Within HSEsol, antifluorite Li2S in Fm-3m, cubic is found to have a calculated energy gap of 4.18 eV.
CaZn2P2 in P-3m1 (on the r2SCAN structure) was studied in G₀W₀@HSE06, where its calculated energy gap equals 1.90 eV.